First-principles data

Q: What does r2SCAN+rVV10 give for CsAsO2 (space group C2/c)?
A: The main component V_zz of the arsenic EFG tensor is -29.48 10²¹ V/m², the asymmetry parameter of the electric field gradient at the arsenic site is 0.75, the nuclear quadrupole resonance frequency of arsenic-75 is 120.8 MHz and the nuclear quadrupole coupling constant (NQCC) of ⁷⁵As is 221.7 MHz.

Q: What does PBE give for AsORh (space group Pmn2₁) (element: As)?
A: The main component V_zz of the arsenic EFG tensor is 20.55 10²¹ V/m², the asymmetry parameter of the electric field gradient at the arsenic site is 0.48, the nuclear quadrupole coupling constant (NQCC) of ⁷⁵As is 154.6 MHz and the nuclear quadrupole resonance frequency of arsenic-75 is 80.2 MHz.

Task: estimate the r2SCAN+rVV10 result for As2O3Te2Cl8 (space group P-3).
Answer: main component V_zz of the arsenic EFG tensor -29.52 10²¹ V/m², asymmetry parameter of the electric field gradient at the arsenic site 0.00, nuclear quadrupole resonance frequency of arsenic-75 111.0 MHz and nuclear quadrupole coupling constant (NQCC) of ⁷⁵As 222.0 MHz

Q: What does r2SCAN+rVV10 give for RhAsSe (space group P213)?
A: The main component V_zz of the arsenic EFG tensor is 23.73 10²¹ V/m², the asymmetry parameter of the electric field gradient at the arsenic site is 0.00, the nuclear quadrupole resonance frequency of arsenic-75 is 89.22 MHz and the nuclear quadrupole coupling constant (NQCC) of ⁷⁵As is 178.44 MHz.